Simulation summary

## tetragonal LaPtCuSn2 (space group P4/nmm)
r2SCAN results
mean interband ε″ (800–2500 nm): 19

## tetragonal Mn2Pt8P (space group P4/mmm)
r2SCAN results
mean interband ε″ (800–2500 nm): 40

## hexagonal ZrMoP (space group P-62m)
r2SCAN results
mean interband ε″ (800–2500 nm): 22

## orthorhombic Cu3Ag (space group Imma)
r2SCAN results
mean interband ε″ (800–2500 nm): 3.4

## trigonal Y2Se (space group P-3m1)
r2SCAN+rVV10 results
mean interband ε″ (800–2500 nm): 21

## tetragonal Ba2SrPd2 (space group P4/mbm)
r2SCAN results
mean interband ε″ (800–2500 nm): 25

## Zr4Ga2CN (space group P-3m1)
r2SCAN results
mean interband ε″ (800–2500 nm): 28

## tetragonal CoNiP (space group P4/nmm)
r2SCAN results
mean interband ε″ (800–2500 nm): 33

## Ti2Sb (space group Pnma)
r2SCAN results
mean interband ε″ (800–2500 nm): 34

## orthorhombic SrPt6Au6 (space group Immm)
r2SCAN results
mean interband ε″ (800–2500 nm): 43

## LaMoPO (space group P4/nmm)
r2SCAN results
mean interband ε″ (800–2500 nm): 5.7

## tetragonal CaAl3Ge (space group I4mm)
r2SCAN results
mean interband ε″ (800–2500 nm): 25

## orthorhombic HfZrSi (space group Fmmm)
r2SCAN results
mean interband ε″ (800–2500 nm): 29

## orthorhombic Y2GaSb (space group Cmcm)
r2SCAN+rVV10 results
mean interband ε″ (800–2500 nm): 15

## tetragonal Hf2RuB2 (space group P4/mbm)
r2SCAN results
mean interband ε″ (800–2500 nm): 26

## Zr2Pd4ZnAl (space group P-3m1)
r2SCAN results
mean interband ε″ (800–2500 nm): 29